First-principles data

SevenNet-0 (machine-learned potential) run on Ag2CuSn (Pmn2_1), at p = 10 GPa finished: volume = 16.3 Å^3/atom
r2SCAN run on Mn2Ge2Se2TeS (Pm) (remark: not the ground state) finished: largest atomic spin magnetic moment = 4.502 μ_B